Calculated properties

| compound | space group | system | method | remark | hole effective mass (harmonic mean over directions) [m_0] |
|---|---|---|---|---|---|
| C9H5F3MoO3 | P1 | at 2 GPa | LDA | doubtful | 7.414 |